methylated a-SiO₂ (SiOCH model) with 2.8 Si-CH₃ and 1.4 OH per nm², reaction CH3O3S* + H2 → MeSO3H + H* at a full inhibitor layer of methanesulfonic acid (bound by MeSO3H + OH* → CH3SO3* + H2O; 0.7 per nm²), surface cell area 1.45 nm² by rev-vdW-DF2//r²SCAN+rVV10 (remark: r2SCAN+rVV10 missed its lab check on layers' densities and losses; one patch of a glass that a learned potential made; the slab may have a lower form) => Ea from the adsorbed state 1.70 eV, TS energy relative to separated reactants 1.60 eV, reaction energy to the adsorbed products, relative to the separated reactants 0.72 eV, ΔE_rxn (separated reactants → separated products) 1.17 eV, energy of desorption of the volatile product 0.46 eV
the reaction CCHCHCHO* + O* → CCHCHCO* + OH* on W(110) by harmonic transition-state theory on r²SCAN+rVV10//rev-vdW-DF2 (remark: the same calculation in rev-vdW-DF2 missed its lab check on barriers) => 200 °C forward rate constant per site at unit coverages, log10(k/s⁻¹) -3.7, 300 °C forward rate constant per site at unit coverages, log10(k/s⁻¹) -0.8, 400 °C forward rate constant per site at unit coverages, log10(k/s⁻¹) 1.3, lg(k_rev/s⁻¹) at 300 °C, site-normalised, unit coverages 4.1
Rh_3 on clean NiAl(110), adsorption only, no surface reaction by RPBE (remark: the same calculation in r2SCAN+rVV10 missed its lab check) => energy of the heaped or upright form less the flat-lying form 2.04 eV
gas-phase dissociative ionization e⁻ + GaCl(OEt) → GaCl + OEt⁺ (rearranged) + 2 e⁻ by CCSD(T)//ωB97X-D3(BJ) (remark: not checked against measurements) => thermochemical threshold at 0 K 7.83 eV